Simulation summary

Compound	Space group	Case	Functional	Result
LiMg11HgAu5Al6O24	P-1	-	r2SCAN	calculated Kane energy at the minimum direct band gap 0.00 eV
ordered Sn₀.₁₂₅Ge₀.₈₇₅B₃	Cm	gap: HSE06, wavelength: 589, thickness: 500	r2SCAN	calculated Kane energy at the minimum direct band gap 0.07 eV
InS	P6₃/mmc	-	r²SCAN+rVV10	calculated Kane energy at the minimum direct band gap 2.62 eV
Mg₂BeP₂	P3m1	-	r2SCAN	calculated Kane energy at the minimum direct band gap 0.07 eV
CaNb₂O₆	P3̄	gap: HSE06, wavelength: 589, thickness: 500	r2SCAN	calculated Kane energy at the minimum direct band gap 0.22 eV
ZrI3	Pmmn	-	r²SCAN+rVV10	calculated Kane energy at the minimum direct band gap 0.01 eV
KB₃S₅	P1	-	r²SCAN+rVV10	calculated Kane energy at the minimum direct band gap 0.96 eV
Ba₃InP₃	Pnma	gap: G0W0, wavelength: 589, thickness: 50	r2SCAN	calculated Kane energy at the minimum direct band gap 0.00 eV
Hg₂Mo₂O₇	P1̄	-	r2SCAN	calculated Kane energy at the minimum direct band gap 0.82 eV
Sc₃MoN₄	P2/c	gap: HSE06, wavelength: 589, thickness: 500	r2SCAN	calculated Kane energy at the minimum direct band gap 0.00 eV
Ba₂VN₃	Cmce	-	r2SCAN	calculated Kane energy at the minimum direct band gap 0.00 eV; calculated optical absorption edge minus bandgap 0.23 eV
La₂FeMoO₆	P2₁/c	-	r²SCAN+U	calculated Kane energy at the minimum direct band gap 0.06 eV; calculated optical absorption edge minus bandgap 0.22 eV; birefringence at a wavelength of 589 nm 0.096; optical constant n at 589 nm 1.97
K2Se3	Aea2	-	r²SCAN+rVV10	calculated Kane energy at the minimum direct band gap 0.37 eV
Tl₂TaNbO₆	R3	-	r2SCAN	calculated Kane energy at the minimum direct band gap 0.00 eV
FeMoO3	R32	-	r²SCAN+U	calculated Kane energy at the minimum direct band gap 0.05 eV; calculated optical absorption edge minus bandgap 0.07 eV; birefringence at a wavelength of 589 nm 0.159; optical constant n at 589 nm 2.78
Sc₃VO₆	R3̄	-	r²SCAN+U	calculated Kane energy at the minimum direct band gap 0.00 eV; calculated optical absorption edge minus bandgap 0.21 eV; birefringence at a wavelength of 589 nm 0.006; optical constant n at 589 nm 2.20